Calculated properties

transition-state theory on rev-vdW-DF2//r2SCAN+rVV10 gives the reaction O-GeCl3* + H2O → O-GeCl2(OH)* + HCl (co-reactant's ligand exchange; following O-H* + GeCl4 → O-GeCl3* + HCl; the grafted Ge is bonded to one O of the surface) on α-cristobalite SiO2(101) with a single-silanol surface concentration of 4.9 × 10¹⁴ cm⁻² (simulation cell of area 1.63 nm²) (remark: r2SCAN+rVV10 missed its lab check on barriers) a log10(r/s⁻¹) per free site from the gas at 1 Torr and 100 °C of -0.6, a log10(r/s⁻¹) per free site from the gas at 1 Torr and 200 °C of -0.4, a log10(r/s⁻¹) per free site from the gas at 1 Torr and 300 °C of -0.3, a log10(r/s⁻¹) per free site from the gas at 1 Torr and 400 °C of -0.3, a common logarithm of the rate coefficient in s⁻¹ for reaction from the adsorbed state at T = 100 °C of 1.8 and a common logarithm of the rate coefficient in s⁻¹ for reaction from the adsorbed state at T = 200 °C of 3.7.